2H-MoTe₂:Re (P63/mmc, [Re] = 5.4×10²⁰ cm⁻³, 4.17% of Mo sites), bulk layered crystal, periodic array of neutral dopants, at the undoped r2SCAN+rVV10 lattice, site symmetry mm2 | r2SCAN+rVV10 (remark: not checked against measurements; another form is close in energy, and other methods may prefer it) | average bond length around Re: 2.696 Å | shortest distance from Re to an atom in its first coordination shell: 2.656 Å | d_max(Re–NN): 2.716 Å | off-centre displacement of rhenium: 0.21 Å | total magnetization per dopant atom: 1 Bohr magnetons | mean undoped-host bond length at the substitution site: 2.722 Å